First-principles data

DFT-PBEsol gives rhombohedral ReB2 [R-3m] (remark: without LO-TO splitting) a highest-frequency Γ mode without LO–TO splitting of 888 1/cm.